DFT results

- GeSiSn [P3m1], Bi replacing Ge (next to 1 Ge and 3 Sn), substitution level 1/8: PBEsol+D3(BJ) (remark: doubtful: it includes the strain energy of another functional's geometry) substitution energy 1.08 eV
- Sn7Ge [P-43m], Ga substituting for Ge, 1 in 4: PET-MAD-S 1.6 (machine-learned potential) substitution energy -0.09 eV
- Ge3Si5 [Pmm2], Bi replacing Ge (site 2 of 2), 1-in-12 doping, with +1.5% equibiaxial strain parallel to (001): PBEsol substitution energy 1.39 eV
- AlInP2 [P3m1], Pb replacing Al, substitution level 1/9: LDA (remark: doubtful: it includes the strain energy of another functional's geometry) substitution energy 2.15 eV
- InGa3Te4 [P3m1], Pb substituting for Ga (site 1 of 3), 1 in 12: PBE+D3(BJ) substitution energy 1.15 eV
- TaMoN [P4/nmm], F substituting for N, 1 in 8: PBE substitution energy 1.53 eV
- HfZr [P-6m2], Sc replacing Zr, substitution level 1/18: r2SCAN (remark: doubtful: it includes the strain energy of another functional's geometry) substitution energy -0.12 eV
- W2S3Se [P3m1], As substituting for Se, 1 in 4: PBE+D3(BJ) substitution energy 1.59 eV
- LiMnNbO4 [P4322], F substituting for O (site 1 of 2), 1 in 16: r2SCAN (remark: doubtful: it includes the strain energy of another functional's geometry) substitution energy 0.99 eV
- AlAs6In5 [P1], Ge replacing As (site 4 of 6), substitution level 1/12: r2SCAN+SOC (remark: doubtful: it includes the strain energy of another functional's geometry) substitution energy 1.53 eV
- AlSi3W2 [P4mm], Sn replacing Si (next to 4 Al, 1 Si and 5 W), substitution level 1/12: PBEsol (remark: doubtful: it includes the strain energy of another functional's geometry) substitution energy 1.67 eV
- Ga2InO6Sc [R3], Hg replacing In, substitution level 1/4: vdW-DF2 (remark: doubtful: it includes the strain energy of another functional's geometry) substitution energy 3.95 eV
- HfO6RuSr2 [I4/m], Na replacing Sr, substitution level 1/6: PBEsol substitution energy 3.02 eV
- Al2As5In3 [Cm], Te replacing As (site 2 of 5), substitution level 1/15: PBE+D4 substitution energy 0.74 eV
- MgO4Zn3 [Cm], F replacing O (site 1 of 4), 1-in-16 doping, with -2.4% equibiaxial strain parallel to (11-20): PBE+rVV10L (remark: doubtful: it includes the strain energy of another functional's geometry) substitution energy 0.29 eV
- FeLiP [P4/nmm], Se replacing P, substitution level 1/8: PBEsol substitution energy 0.44 eV
- O5Pb2SnZn [P3m1], N replacing O (site 2 of 5), substitution level 1/20: rev-vdW-DF2 substitution energy 3.42 eV
- C15 CaAl2 [Fd-3m], Cd substituting for Al, 1 in 32: PBEsol (remark: doubtful) substitution energy 0.30 eV
- S3SeSn2 [Imm2], P replacing S (site 3 of 3), substitution level 1/12: PBE+D3(BJ) (remark: doubtful: it includes the strain energy of another functional's geometry) substitution energy 2.32 eV
- WMoS4 [P-6m2], Sc substituting for W, 1 in 4: LAK (remark: doubtful: it includes the strain energy of another functional's geometry) substitution energy -0.02 eV
- Sr3ZrTi2O9 [P-3], Bi substituting for Ti, 1 in 6: SevenNet-l3i5 (machine-learned potential) substitution energy 7.61 eV
- Ti2WSi6 [C222], Mg substituting for Ti, 1 in 8: PET-OMAD-S (machine-learned potential) substitution energy 3.07 eV
- Ge3N4 [I-43d], Sb substituting for Ge, 1 in 12: PBE (remark: doubtful: it includes the strain energy of another functional's geometry) substitution energy 3.36 eV
- Hf3O8Zr [P-42m], Y replacing Zr, substitution level 1/4: r2SCAN+rVV10 (remark: doubtful: it includes the strain energy of another functional's geometry) substitution energy 2.60 eV
- C2SiTi [P3m1], vanadium replacing Ti, substitution level 1/9: RPBE (remark: doubtful: it includes the strain energy of another functional's geometry) substitution energy 0.88 eV
- chalcopyrite CuGaSe2, Ni replacing Cu, substitution level 1/8: PBEsol substitution energy 0.58 eV
- HfSi8Ti7 [Pm], Nb replacing Ti (site 7 of 7), substitution level 1/14: PBE substitution energy 0.25 eV
- C2ScTa [R-3m], Si replacing C, substitution level 1/14: PBE substitution energy 2.72 eV
- Mg4P2Se [P4/mmm], Sb replacing Mg (next to 2 P and 2 Se), substitution level 1/16: PET-MAD-S 1.6 (machine-learned potential) substitution energy 1.19 eV
- B20 NiSi, Sb replacing Si, substitution level 1/16: r2SCAN substitution energy 2.52 eV
- HfN4Zr3 [Pm-3m], O replacing N (next to 6 Zr), substitution level 1/32: PBEsol (remark: doubtful) substitution energy -1.55 eV
- NZr [I4/mmm], W replacing Zr, 1-in-16 doping, with -0.75% equibiaxial strain parallel to (001): LDA (remark: doubtful: it includes the strain energy of another functional's geometry) substitution energy 4.02 eV